{"compound": "amorphous In-Ga-O with In:Ga = 3:1", "system": "O atom (bonded to 4 In; 3.47 Å from the defect) at an O vacancy (charge 0; the missing O was bonded to 2 In and 2 Ga; nearest metals Ga at 1.8 Å, In at 1.9 Å, Ga at 2.2 Å, In at 2.7 Å and Ga at 3.3 Å)", "method": "r²SCAN", "remark": "not checked against measurements; a learned potential made the glass; it may ionize in a larger cell; with the core hole its sign may differ", "initial-state O 1s binding-energy shift (relative to its element's mean in the defect-free film) [eV]": -0.04, "initial-state O 1s binding-energy shift (relative to the same atom without the defect) [eV]": -0.05}
{"compound": "a-InGaZnO4 at a low density of 4.75 g/cm³", "system": "O atom (bonded to 4 Zn; 2.87 Å from the defect) at an O vacancy (charge +2; the missing O was bonded to 2 In and 1 Zn; nearest metals Zn at 2.4 Å, Zn at 2.8 Å, In at 2.9 Å, Ga at 3.9 Å and Zn at 4.0 Å)", "method": "r²SCAN", "remark": "not checked against measurements; a learned potential made the glass; includes a lasting rearrangement of the glass; without the cell's charged background, about 0.2 eV higher per unit of positive charge; with the core hole its sign may differ", "initial-state O 1s binding-energy shift (relative to its element's mean in the defect-free film) [eV]": 0.55, "initial-state O 1s binding-energy shift (relative to the same atom without the defect) [eV]": 0.65}
{"compound": "amorphous In-Ga-Zn oxide (In:Ga:Zn = 1:3:2)", "system": "O atom (bonded to 1 In and 2 Ga; 3.41 Å from the defect) at an O vacancy (charge 0; the missing O was bonded to 2 In, 1 Ga and 1 Zn; nearest metals In at 1.4 Å, Ga at 1.6 Å, In at 2.5 Å, Zn at 2.6 Å and Ga at 3.7 Å)", "method": "r²SCAN", "remark": "not checked against measurements; a learned potential made the glass; with the core hole its sign may differ", "initial-state O 1s binding-energy shift (relative to its element's mean in the defect-free film) [eV]": -0.17, "initial-state O 1s binding-energy shift (relative to the same atom without the defect) [eV]": 0.06}
{"compound": "In-Ga-Zn oxide (amorphous, 1:1:2 metal atomic ratio)", "system": "O atom (bonded to 4 Zn; 2.58 Å from the defect) at an O vacancy holding two H (charge 0; as two H on metals; the missing O was bonded to 2 In and 2 Zn; nearest metals Zn at 2.1 Å, Zn at 2.2 Å, In at 2.2 Å, In at 2.5 Å and Zn at 3.5 Å)", "method": "r²SCAN", "remark": "not checked against measurements; a learned potential made the glass; with the core hole its sign may differ", "initial-state O 1s binding-energy shift (relative to its element's mean in the defect-free film) [eV]": 0.13, "initial-state O 1s binding-energy shift (relative to the same atom without the defect) [eV]": 0.04}
{"compound": "amorphous In-Ga-Zn oxide (In:Ga:Zn = 3:1:2)", "system": "O atom (bonded to 2 In and 1 Ga; 3.14 Å from the defect) at interstitial H (charge -1; as H on metal; nearest metals Zn at 1.6 Å, Zn at 1.7 Å, Ga at 3.1 Å, In at 3.3 Å and In at 3.3 Å)", "method": "r²SCAN", "remark": "not checked against measurements; a learned potential made the glass; usually not the lowest form at this charge; without the cell's charged background, about 0.2 eV higher per unit of positive charge; with the core hole its sign may differ", "initial-state O 1s binding-energy shift (relative to its element's mean in the defect-free film) [eV]": -0.25, "initial-state O 1s binding-energy shift (relative to the same atom without the defect) [eV]": 0.05}
{"compound": "amorphous In-Ga-Zn oxide (In:Ga:Zn = 1:2:1)", "system": "O atom (bonded to 2 Ga and 1 Zn; 3.22 Å from the defect) at an O vacancy (charge 0; the missing O was bonded to 1 Ga and 3 Zn; nearest metals Zn at 1.5 Å, Zn at 1.6 Å, Zn at 1.6 Å, Ga at 2.7 Å and In at 3.5 Å)", "method": "r²SCAN", "remark": "not checked against measurements; a learned potential made the glass; with the core hole its sign may differ", "initial-state O 1s binding-energy shift (relative to its element's mean in the defect-free film) [eV]": -0.22, "initial-state O 1s binding-energy shift (relative to the same atom without the defect) [eV]": -0.22}
{"compound": "amorphous In-Ga-O with In:Ga = 1:1", "system": "O atom (bonded to 2 In and 2 Ga; 2.71 Å from the defect) at an O vacancy holding one H (charge -1; as H on metal; the missing O was bonded to 1 In and 2 Ga; nearest metals Ga at 1.9 Å, Ga at 2.0 Å, In at 2.2 Å, In at 3.1 Å and Ga at 3.2 Å)", "method": "r²SCAN", "remark": "not checked against measurements; a learned potential made the glass; it may ionize in a larger cell; metals trap two of the electrons, and in HSE06 such forms are almost never as stable as charge +1; without the cell's charged background, about 0.2 eV higher per unit of positive charge; with the core hole its sign may differ", "initial-state O 1s binding-energy shift (relative to its element's mean in the defect-free film) [eV]": 0.70, "initial-state O 1s binding-energy shift (relative to the same atom without the defect) [eV]": 0.15}
{"compound": "In-Ga-Zn oxide (amorphous, 3:2:1 metal atomic ratio)", "system": "O atom (bonded to 2 Ga and 1 Zn; 3.55 Å from the defect) at interstitial H (charge -1; as a hydroxyl; nearest metals Ga at 2.4 Å, Zn at 2.6 Å, In at 2.7 Å, Ga at 2.8 Å and In at 2.9 Å)", "method": "r²SCAN", "remark": "not checked against measurements; a learned potential made the glass; it may ionize in a larger cell; metals trap two of the electrons, and in HSE06 such forms are almost never as stable as charge +1; without the cell's charged background, about 0.2 eV higher per unit of positive charge; with the core hole its sign may differ", "initial-state O 1s binding-energy shift (relative to its element's mean in the defect-free film) [eV]": -0.24, "initial-state O 1s binding-energy shift (relative to the same atom without the defect) [eV]": 0.13}